First-principles data

r²SCAN run on orthorhombic NNa₅O₄W in Cmc2₁ finished: theoretical least direct gap with spin-orbit coupling = 3.76 eV
r²SCAN run on trigonal barium palladium tungsten oxide BaPdWO₆ in P312 finished: theoretical least direct gap with spin-orbit coupling = 1.80 eV
r²SCAN+rVV10 run on monoclinic AsBa₄I₂P in P2/m finished: theoretical least direct gap with spin-orbit coupling = 1.35 eV
r²SCAN run on monoclinic lead orthophosphate (Pb₃(PO₄)₂) in C2/c finished: theoretical least direct gap with spin-orbit coupling = 3.57 eV
r²SCAN+rVV10 run on orthorhombic F₄OSeTl₂ in Cmcm finished: theoretical least direct gap with spin-orbit coupling = 3.58 eV
r²SCAN run on tetragonal hafnium zirconium palladium antimonide HfZr₂Pd₄Sb₄ in I-42m finished: theoretical least direct gap with spin-orbit coupling = 1.13 eV
r²SCAN run on trigonal sodium lanthanum iridium hydride Na₂LaIrH₈ in P-3m1 finished: theoretical least direct gap with spin-orbit coupling = 2.58 eV
r²SCAN run on rhombohedral Rb₂K₃InPb₈ intermetallic in R-3m finished: theoretical least direct gap with spin-orbit coupling = 0.33 eV